When ScZr3C (scandium zirconium carbide) [Pm-3m, no. 221] is calculated with r²SCAN, the cell volume per atom is 20.0 A^3/atom.
We ran LDA on Pb5SnS5Se [P3m1, no. 156] (ε_biax = +3.6% in the (0001) plane) and found that its cell volume per atom is 26.3 A^3/atom.